Computed values

[HSE06] ZrSiO4 (space group I41/amd), La on Zr's site next to La on Zr's site, charge +2, spin 2, about C2 symmetry, nucleus: La with 8 O at 2.30 to 2.73 Å, part of the defect, 4.85 Å from the atom with the most spin, mean of 2 alike (remark: the defect's images may have set the spin's place; the isotropic part lacks core polarization): eigenvalue of the ¹³⁹La hyperfine interaction tensor with the smallest absolute value = -2.05 MHz, lanthanum-139 principal hyperfine constant A_2 (second largest in magnitude) = 4.73 MHz, ¹³⁹La A-tensor principal component (largest in magnitude) = 6.97 MHz
[HSE06] hexagonal lanthanum(III) oxide (space group P-3m1), defect pair of an Al-for-La substitution and a Zr-for-La substitution, charge 0, spin 1/2, about Cs symmetry, nucleus: La with 7 O at 2.40 to 2.65 Å, 4.01 Å from the atom with the most spin, mean of 2 alike (remark: hardly checked against measurements for such a metal; this charge is never the stable one; the isotropic part lacks core polarization): eigenvalue of the ¹³⁹La hyperfine interaction tensor with the smallest absolute value = 17.6 MHz, lanthanum-139 principal hyperfine constant A_2 (second largest in magnitude) = 18.1 MHz, ¹³⁹La A-tensor principal component (largest in magnitude) = 20.2 MHz